Crystal  Symmetry  Functional  Result
MgHg3Se4  I-42m  r2SCAN+rVV10  shortest Mg–Se bond length 2.57 angstrom; shortest Hg–Se bond length 2.66 angstrom
Mg2RuH4  Cmcm  DFT (r2SCAN)  shortest Ru–H bond length 1.66 angstrom; shortest Mg–H bond length 2.09 angstrom